Task: estimate the r2SCAN meta-GGA result for a Zn atom (neighbours O at 1.97, 1.98, 2.16 and 2.33 Å; H at 1.68 Å; nearest metal Zn at 2.85 Å; 1.68 Å from the defect) at interstitial H (charge -1; as H on metal; nearest metals Zn at 1.7 Å, Zn at 1.9 Å, Zn at 2.1 Å, Ga at 2.7 Å and Zn at 2.7 Å) in low-density non-crystalline InGaZnO₄ (mass density 5.53 g/cm³) (remark: such values missed their lab check; a learned potential made the glass; usually not the lowest form at this charge).
Answer: ⁶⁷Zn quadrupole coupling constant (C_Q) 14.9 MHz and quadrupolar asymmetry 0.72